{"formula": "SrTiO3 with the perovskite structure", "case": "epitaxial (111) film, -0.5% in-plane biaxial strain, P-1 symmetry", "xc": "r²SCAN+rVV10", "remark": "not checked against measurements; its symmetry isn't settled", "E(strained) − E(stress-free) [meV per formula unit]": 2.9, "avg. in-plane stress (tensile +, compressive −) [GPa]": -1.7}
{"formula": "perovskite SrTiO3 with 1 Ba for Sr in 4 formula units", "case": "(001) film at +3% biaxial strain, space group Pm", "xc": "DFT-PBEsol", "remark": "not checked against measurements; for one orientation of the dopants", "E(strained) − E(stress-free) [meV per formula unit]": 61.0, "avg. in-plane stress (tensile +, compressive −) [GPa]": 5.0}
{"formula": "perovskite SrTiO3 with 1 Hf for Ti in 4 formula units", "case": "(001) film at -1% biaxial strain, space group P1", "xc": "DFT (LDA)", "remark": "not checked against measurements; functionals give different space groups; for one orientation of the dopants", "E(strained) − E(stress-free) [meV per formula unit]": 1.5, "avg. in-plane stress (tensile +, compressive −) [GPa]": -1.2}
{"formula": "rutile TiO2", "case": "(110)-oriented film under +0.5% biaxial strain, space group Imma", "xc": "DFT (LDA)", "remark": "not checked against measurements; its symmetry isn't settled", "E(strained) − E(stress-free) [meV per formula unit]": 3.1, "avg. in-plane stress (tensile +, compressive −) [GPa]": 3.0}
{"formula": "Al-doped anatase TiO2 with 2 Al substituting for Ti and 1 oxygen vacancy per 8 formula units", "case": "lowest arrangement found, (101) film at +2% biaxial strain, space group P-1", "xc": "DFT (LDA)", "remark": "not checked against measurements; for one orientation of the dopants", "E(strained) − E(stress-free) [meV per formula unit]": 19.3, "avg. in-plane stress (tensile +, compressive −) [GPa]": 4.9}
{"formula": "perovskite-phase SrTiO3 with La occupying 1 of the Sr sites and Al occupying 1 of the Ti sites in 4 formula units", "case": "(001) film, biaxial strain ε = +1%, minimum-energy configuration among those sampled, P1", "xc": "r²SCAN+rVV10", "remark": "not checked against measurements; for one orientation of the dopants", "E(strained) − E(stress-free) [meV per formula unit]": 19.0, "avg. in-plane stress (tensile +, compressive −) [GPa]": 3.7}
{"formula": "layered Ruddlesden-Popper perovskite Ca3Hf2O7", "case": "(001) film at 0% biaxial strain, space group Cmc21", "xc": "DFT (LDA)", "remark": "not checked against measurements", "E(strained) − E(stress-free) [meV per formula unit]": 33.1, "avg. in-plane stress (tensile +, compressive −) [GPa]": -0.1}
{"formula": "rutile TiO2 with 1 Al for Ti and 1 F for O in 8 formula units", "case": "lowest arrangement found, (110) film at +2% biaxial strain, space group P1", "xc": "DFT (LDA)", "remark": "not checked against measurements", "E(strained) − E(stress-free) [meV per formula unit]": 40.8, "avg. in-plane stress (tensile +, compressive −) [GPa]": 9.5}
{"formula": "SrSnO3 with the perovskite structure", "case": "epitaxial (111) film, +2% in-plane biaxial strain, P21/c symmetry", "xc": "DFT-PBEsol", "remark": "not checked against measurements", "E(strained) − E(stress-free) [meV per formula unit]": 40.1, "avg. in-plane stress (tensile +, compressive −) [GPa]": 4.9}
{"formula": "layered Ruddlesden-Popper perovskite Sr4Ti3O10", "case": "(001) film clamped to the lattice of SrMoO3, space group Aea2", "xc": "DFT-PBEsol", "remark": "not checked against measurements", "E(strained) − E(stress-free) [meV per formula unit]": 86.1, "avg. in-plane stress (tensile +, compressive −) [GPa]": 3.5, "biaxial strain ε (ε > 0 for tension) [%]": 1.66}
{"formula": "perovskite GdScO3", "case": "(001) film at +2% biaxial strain, space group P21/m", "xc": "r²SCAN+rVV10", "remark": "not checked against measurements", "E(strained) − E(stress-free) [meV per formula unit]": 43.2, "avg. in-plane stress (tensile +, compressive −) [GPa]": 5.6}
{"formula": "rutile TiO2 with 1 Ti replaced by Si in a supercell of 8 formula units", "case": "commensurately strained (110) thin film on SnO2, film space group P1", "xc": "DFT (LDA)", "remark": "not checked against measurements; for one orientation of the dopants", "E(strained) − E(stress-free) [meV per formula unit]": 387.1, "avg. in-plane stress (tensile +, compressive −) [GPa]": 13.9, "in-plane strain imposed via the basal lattice parameter (positive = tensile) [%]": 4.84, "in-plane misfit strain from the c lattice constant (tensile positive) [%]": 10.27}
{"formula": "oxygen-deficient Y-doped rutile TiO2 (2 Ti-site Y and 1 O vacancy in 8 f.u.)", "case": "lowest-energy config. found, fully strained (101) epi film on RuO2, SG P1", "xc": "DFT (LDA)", "remark": "not checked against measurements; the rutile cell is partly reconstructed", "E(strained) − E(stress-free) [meV per formula unit]": 76.7, "avg. in-plane stress (tensile +, compressive −) [GPa]": -3.0, "in-plane strain imposed via the basal lattice parameter (positive = tensile) [%]": -5.65, "in-plane misfit strain from the c lattice constant (tensile positive) [%]": -0.73}
{"formula": "oxygen-deficient Al-doped rutile TiO2 (2 Ti-site Al and 1 O vacancy in 8 f.u.)", "case": "lowest arrangement found, (110) film strained 50% of the way to the lattice of IrO2, space group Cm", "xc": "DFT-PBEsol", "remark": "not checked against measurements", "E(strained) − E(stress-free) [meV per formula unit]": 33.0, "avg. in-plane stress (tensile +, compressive −) [GPa]": 5.3, "in-plane strain imposed via the basal lattice parameter (positive = tensile) [%]": -0.83, "in-plane misfit strain from the c lattice constant (tensile positive) [%]": 3.51}
{"formula": "oxygen-deficient Al-doped rutile TiO2 (2 Ti-site Al and 1 O vacancy in 16 f.u.)", "case": "lowest arrangement found, (110) film strained 50% of the way to the lattice of MoO2, space group Cm", "xc": "DFT-PBEsol", "remark": "not checked against measurements; the rutile cell can't hold a distortion that may lower it; for one orientation of the dopants", "E(strained) − E(stress-free) [meV per formula unit]": 41.0, "avg. in-plane stress (tensile +, compressive −) [GPa]": -0.3, "in-plane strain imposed via the basal lattice parameter (positive = tensile) [%]": 2.90, "in-plane misfit strain from the c lattice constant (tensile positive) [%]": -2.72}
{"formula": "layered Ruddlesden-Popper perovskite Ca2HfO4", "case": "(001) film, in-plane strain εxx = εyy = -2%, space group Pbca", "xc": "DFT-PBEsol", "remark": "not checked against measurements", "E(strained) − E(stress-free) [meV per formula unit]": 64.0, "avg. in-plane stress (tensile +, compressive −) [GPa]": -4.6}
{"formula": "Si-doped anatase TiO2 (1 Si replacing Ti per 8 f.u.)", "case": "epitaxial (001) film, 0% in-plane biaxial strain, P-42m symmetry", "xc": "DFT (LDA)", "remark": "not checked against measurements", "E(strained) − E(stress-free) [meV per formula unit]": 0.0, "avg. in-plane stress (tensile +, compressive −) [GPa]": 0.0}
{"formula": "rutile TiO2 with 1 Ti replaced by Sn in a supercell of 8 formula units", "case": "P-1 phase under (101) epitaxial strain to match RuO2", "xc": "DFT (LDA)", "remark": "not checked against measurements; for one orientation of the dopants", "E(strained) − E(stress-free) [meV per formula unit]": 30.6, "avg. in-plane stress (tensile +, compressive −) [GPa]": -7.8, "in-plane strain imposed via the basal lattice parameter (positive = tensile) [%]": -3.22, "in-plane misfit strain from the c lattice constant (tensile positive) [%]": 4.21}
{"formula": "rutile TiO2 with 1 Ti replaced by Ge in a supercell of 8 formula units", "case": "epitaxial (001) film, 0% in-plane biaxial strain, C2/m symmetry", "xc": "DFT (LDA)", "remark": "not checked against measurements", "E(strained) − E(stress-free) [meV per formula unit]": 0.0, "avg. in-plane stress (tensile +, compressive −) [GPa]": 0.0}
{"formula": "rock-salt MgO with 2 Be for Mg in 16 formula units", "case": "one quasi-random cell, (111) film clamped to the lattice of TiN, space group P1", "xc": "r²SCAN+rVV10", "remark": "not checked against measurements", "E(strained) − E(stress-free) [meV per formula unit]": 7.1, "avg. in-plane stress (tensile +, compressive −) [GPa]": 4.6, "biaxial strain ε (ε > 0 for tension) [%]": 1.33}
{"formula": "KNbO3 with the perovskite structure", "case": "epitaxial (001) film, 0% in-plane biaxial strain, R3m symmetry", "xc": "DFT (LDA)", "remark": "not checked against measurements", "E(strained) − E(stress-free) [meV per formula unit]": 0.0, "avg. in-plane stress (tensile +, compressive −) [GPa]": 0.0}
{"formula": "Ca-doped SrTiO3 perovskite (4 Ca replacing Sr per 8 f.u.)", "case": "one quasi-random cell, (001) film at +1% biaxial strain, space group Pm", "xc": "DFT-PBEsol", "remark": "not checked against measurements; the perovskite cell's tilts and polarity may come from its cation order; for one orientation of the dopants", "E(strained) − E(stress-free) [meV per formula unit]": 7.6}
{"formula": "Ba-doped SrTiO3 perovskite (4 Ba replacing Sr per 8 f.u.)", "case": "one quasi-random cell, (001) film at +3% biaxial strain, space group Ama2", "xc": "DFT (LDA)", "remark": "not checked against measurements; for one orientation of the dopants", "E(strained) − E(stress-free) [meV per formula unit]": 71.7, "avg. in-plane stress (tensile +, compressive −) [GPa]": 5.7}
{"formula": "SrTiO3 with the perovskite structure", "case": "I4cm phase under (001) epitaxial strain to match LaNiO3", "xc": "DFT (LDA)", "remark": "not checked against measurements", "E(strained) − E(stress-free) [meV per formula unit]": 60.1, "avg. in-plane stress (tensile +, compressive −) [GPa]": -7.6, "biaxial strain ε (ε > 0 for tension) [%]": -2.46}